Calculated properties

Crystal & Symmetry & Case & Functional & ħω_p (Drude) [eV] \\
\hline
monoclinic KTa2S4 & P2/m, No. 10 & - & r²SCAN+rVV10, from the optical spectrum & 3.65 \\
Ba2GaGe3F2 & P-4m2 & wavelength: 633, thickness: 10 & PBEsol, from the optical spectrum & 3.39 \\
CsNa2MgP & P4/nmm & - & r²SCAN+rVV10, from the optical spectrum & 2.99 \\
rhombohedral Zr2PCl2 & R-3m, No. 166 & wavelength: 633, thickness: 10 & r²SCAN+rVV10, from the optical spectrum & 4.33 \\
cubic Ba2TaNbO6 & Fm-3m, No. 225 & - & r²SCAN, from the optical spectrum & 4.26 \\
rhombohedral Pd7Be & R32, No. 155 & wavelength: 633, thickness: 10 & r²SCAN, from the optical spectrum & 2.38 \\
Ag4TeS7 & Pm & - & r²SCAN, from the optical spectrum & 3.96 \\
hexagonal La2In2I & P63/mmc, No. 194 & wavelength: 633, thickness: 10 & r²SCAN+rVV10, from the optical spectrum & 2.81 \\